{"compound": "3C-SiC", "space_group": "F-43m", "system": "Ir on Si's site, net spin 0 μB at charge +1 and 1 μB at charge 0", "method": "DD-r2SCAN", "remark": "from an extrapolated curve; such barriers missed their lab check, and real ones can be far lower", "classical thermal barrier for electron capture from the 1D configuration-coordinate model, starting charge state +1 [eV]": 0.13}